First-principles data

Calculations on electrons as charge carriers in GaYBa₂Te₅ (Cmc2₁) with r²SCAN with spin–orbit coupling (remark: The undoped crystal's own electrons and holes change the coefficient by 10 μV/K or more up to 10¹⁸ per cm³ at 600 K and up to 10¹⁹ at 900 K, and the second set's often at heavier doping and lower temperature too. Those values hang on the gap, and on giving electrons and holes the same relaxation time. r2SCAN usually makes a gap too narrow. HSE06 gives these bands a gap of 0.82 eV) yield a largest ratio of power factor to scattering time at room temperature of 3.8 ×10¹⁰ W/(m K² s), a largest ratio of power factor to scattering time at 600 K of 10 ×10¹⁰ W/(m K² s) and a largest ratio of power factor to scattering time at 900 K of 16 ×10¹⁰ W/(m K² s).
With r²SCAN with spin–orbit coupling, we obtain for p-type carriers in Cr₂Ag₂O₇ (P1̄) (remark: The undoped crystal's own electrons and holes change the coefficient by 10 μV/K or more up to 10¹⁸ per cm³ at 900 K, and the second set's often at heavier doping and lower temperature too. Those values hang on the gap, and on giving electrons and holes the same relaxation time. r2SCAN usually makes a gap too narrow. HSE06 gives these bands a gap of 2.42 eV) a largest ratio of power factor to scattering time at room temperature of 9.9 ×10¹⁰ W/(m K² s), a largest ratio of power factor to scattering time at 600 K of 13 ×10¹⁰ W/(m K² s) and a largest ratio of power factor to scattering time at 900 K of 15 ×10¹⁰ W/(m K² s).
With r²SCAN with spin–orbit coupling, we obtain for electrons as charge carriers in LiNa₃P₂O₇ (C222₁) a largest ratio of power factor to scattering time at room temperature of 3.1 ×10¹⁰ W/(m K² s), a largest ratio of power factor to scattering time at 600 K of 8.6 ×10¹⁰ W/(m K² s) and a largest ratio of power factor to scattering time at 900 K of 16 ×10¹⁰ W/(m K² s).
With HSE06 with spin–orbit coupling, we obtain for electrons as charge carriers in Bi₄BaO₆Br₂ (I4/mmm) a maximum PF/τ at 600 K with a Seebeck coefficient of at least 100 μV/K in magnitude of 6.6 ×10¹⁰ W/(m K² s) and a maximum PF/τ at 900 K with a Seebeck coefficient of at least 100 μV/K in magnitude of 11 ×10¹⁰ W/(m K² s).